DFT results

Crystal  Case  Theory  Remark  Transition level above valence band of ZnO (+1/0) [eV]  Transition level below conduction band of ZnO (+1/0) [eV]  Transition level above valence band of amorphous Al2O3 (+1/0) [eV]  Transition level below conduction band of amorphous Al2O3 (+1/0) [eV]
an O vacancy near the interface of amorphous Al2O3 on ZnO(11-20)  4.2 Å into the amorphous Al2O3 from interface 2, at a site bonded to 3 Al  HSE  one site in one model; one charge is only metastable; this method missed its lab check  2.61  -0.09  2.94  2.50